Computed values

rev-vdW-DF2 gives CH3C(CH3)NH* on Mo(111) a shortest C-Mo distance (adsorbate C, surface Mo) of 2.38 Å, a shortest N-Mo distance (adsorbate N, surface Mo) of 2.15 Å, a carbon–carbon bond length in the adsorbate of 1.52 Å and a d(C–N) in the adsorbate of 1.45 Å.